| Compound | Symmetry | System | Method | Remark | Result |
|---|---|---|---|---|---|
| Sn3La4Sr2O2 | #139 | (101) slab, d_slab = 14.5 Å | vdW-DF-C09 | - | work function 2.09 eV |
| MnSbTe | P3m1 | - | HISS | - | theoretical energy gap 0.00 eV |
| Al6Cu3Co | #156 | (11-20) slab, d_slab = 8.1 Å | PBEsol | - | work function 4.64 eV |
| Sn6Cu4AuCo | #164 | - | r2SCAN | - | B_0 97 GPa |
| Ag14GaGe | Amm2 | - | r2SCAN | - | lattice constant a 9.394 angstrom; cell parameter along the b axis 5.883 angstrom; unit-cell parameter c 9.996 angstrom |
| Pt2Co | #189 | - | HISS | doubtful: the run may have ended in a false, metastable or unconverged electronic or spin state | average DOS within approximately ±0.2 eV of the Fermi level 0.322 states/eV per atom; spin polarization near the Fermi level -44.40 %; maximum local spin moment 2.490 μB |
| AlZr6C4 | #11 | neutral carbon-site vacancy (V_{C}) (site 1 of 2), supercell size: 44 atoms | HSE06 | - | average DOS within approximately ±0.4 eV of the Fermi level 0.302 states/eV per atom |
| GdScO3 (gadolinium scandate) | #11 | (001) slab, d_slab = 12.0 Å | HSE06 | - | electron affinity χ 1.59 eV |